We ran MACE-MPA-0 (machine-learned potential) on Ge1 N4 O1 Se1 Si3 (P1) (P1 site ordering, fraction of unlike pairs = 38%) and found that its energy relative to the P1 order with 46% unlike pairs is 6.060 meV/atom.